{"compound": "reaction Ru(hfac)2(CO)2(g) + 3/2 CH3OH(g) → Ru(s) + 4 CF3CHO(g) + C2H4(g) + 7/2 CO(g)", "system": "hfac: hexafluoroacetylacetonate", "method": "RPBE//rev-vdW-DF2", "remark": "this method missed its lab check, putting depositions too far uphill", "electronic reaction energy [eV]": 4.55, "reaction free energy with each gas at 1 bar (200 °C) [eV]": -1.13, "reaction free energy with each gas at 1 bar (300 °C) [eV]": -2.19, "reaction free energy with each gas at 1 bar (400 °C) [eV]": -3.24}
{"compound": "Hf0.5Zr0.5O2 (polar orthorhombic Pca2₁) doped with Sr on 3.12% of the cation sublattice and charge-balanced by vacancies on 1.56% of O sites", "system": "clamped to the polar phase's (001) plane at +3% biaxial strain, in its own lowest orientation, one quasi-random Zr16Hf15SrO63 cell", "method": "r2SCAN+rVV10", "effective coordination number of O": 3.2, "mean bond length of O [Å]": 2.145}
{"compound": "V_O+NH near the interface of amorphous HfO2 on amorphous In2O3", "system": "0.0 Å into the amorphous HfO2 from interface 1", "method": "r2SCAN", "remark": "one site in one model; the glass itself may hold the carrier; the passivant doesn't stay bonded at the defect; the defect moves or rebonds away from this site; its depth differs with its charge; the same calculation in HSE06 missed its lab check", "transition level above valence band of amorphous In2O3 (+5/0) [eV]": 0.86}
{"compound": "gaseous MnH(CO)", "system": "name: carbonylhydridomanganese", "method": "binary-encounter-Bethe (BEB) theory on G0W0 levels//ωB97X-D3(BJ)", "remark": "not checked against measurements", "total electron-impact ionization cross section at 8 eV [Å²]": 0.0754, "total electron-impact ionization cross section at 10 eV [Å²]": 0.257, "total electron-impact ionization cross section at 12 eV [Å²]": 0.741, "total electron-impact ionization cross section at 15 eV [Å²]": 1.57, "total electron-impact ionization cross section at 20 eV [Å²]": 3.08, "total electron-impact ionization cross section at 30 eV [Å²]": 5.24}
{"compound": "Ni(dmap)2 adsorbed on Ni/Si-terminated NiSi(111) precovered with 10.4 O per nm²", "system": "1.54 nm² cell, dmap: 1-dimethylamino-2-propoxide", "method": "optB88-vdW//rev-vdW-DF2", "remark": "the same calculation in rev-vdW-DF2 missed its lab check on clean surfaces; the surface itself rearranges; the layer rearranges into a lower form than its reference; an adsorbed state may be short-lived; the layer has a lower arrangement that the search missed; may include a further rebuilding of the surface", "adsorption energy (negative if bound) [eV]": -3.66}
{"compound": "InGaZnO4 (R3m) with W on 4% of the Zn sites (4.9×10²⁰ cm⁻³)", "system": "crystal with Ga and Zn in separate layers, periodic array of neutral dopants, at the undoped r2SCAN lattice, site symmetry 3m, no spin-orbit coupling", "method": "TASK on r2SCAN geometries", "remark": "not checked against measurements", "computed mean energy of the majority-spin impurity band in the gap (above the valence band edge) [eV]": 2.12, "computed bottom of the majority-spin impurity band in the gap (above the valence band edge) [eV]": 2.11, "computed top of the majority-spin impurity band in the gap (above the valence band edge) [eV]": 2.12, "filling of the majority-spin impurity band in the gap [%]": 100, "share on W of the majority-spin impurity band in the gap [%]": 71, "share on W's neighbors of the majority-spin impurity band in the gap [%]": 18}
{"compound": "gas-phase ligand exchange PtH(CH3)2Cp + AlH3 → PtH2(CH3)Cp + AlH2(CH3)", "method": "ωB97X-D3(BJ)", "reaction entropy at 298 K and 1 bar [J/(mol K)]": 21.3, "zero-point contribution to the reaction enthalpy [kJ/mol]": 1.9}
{"compound": "clean bixbyite In2O3(111)", "system": "ligand transfer O* + SOBr2 → O-SOBr* + Br*, which hands Br to a top In atom (originally bonded to 5 O), 1.78 nm² cell", "method": "HSE06-D3(BJ)//r2SCAN+rVV10", "remark": "not checked against measurements; the barrier may be largely the molecule's release from another site", "activation barrier (from the adsorbed state) [eV]": 0.53, "transition-state energy (relative to the separated reactants) [eV]": -0.62, "reverse barrier [eV]": 1.32}
{"compound": "the gas-phase ligand exchange MoOF4 + SiH2I2 → MoOF3I + SiH2FI", "method": "ωB97X-D3(BJ)", "reaction entropy at 298 K and 1 bar [J/(mol K)]": 18.5, "zero-point contribution to the reaction enthalpy [kJ/mol]": 0.5}
{"compound": "0.5 ML O(3-fold hollow)/Mo(110)-(2×1)", "system": "surface Mo atom (bonded to O and 10 Mo, and to O of the adsorbate; 1.2 Å below the adsorbate-free surface's top heavy atom; one of 2 alike) beside intact adsorbed MoOCl4, coverage 0.89 per nm²", "method": "r2SCAN+rVV10", "remark": "partly dissociated, with a bond stretched by over 18%; at best metastable, as a reacted form is lower", "bond length Mo-O [Å]": 2.11, "shortest bond length Mo-Mo [Å]": 2.65, "longest bond length Mo-Mo [Å]": 3.15, "bond length Mo-O (to the adsorbate) [Å]": 2.05}
{"compound": "zinc-blende InSb", "space_group": "F-43m", "system": "interstitial Ag", "method": "HSE06 + a hydrogenic model with r2SCAN's band mass", "remark": "an unsure finite-size correction; a lower state may be missing; spin-orbit coupling matters here, and is left out; less sure for a partly filled d or f shell; this method missed its lab check", "transition level above valence band (+1/0) [eV]": 0.36, "transition level below conduction band (+1/0) [eV]": 0.00}
{"compound": "tetragonal niobium trialuminide (NbAl3)", "space_group": "I4/mmm", "system": "boron in an interstitial position, most stable site, B next to 4 Al and 2 Nb, B taken from B2H6 with release of H2", "method": "RPBE on rescaled r2SCAN geometries", "remark": "not checked against measurements", "solution energy (without zero-point energy) [eV]": 1.64, "solution energy (with zero-point energy from r2SCAN) [eV]": 1.34}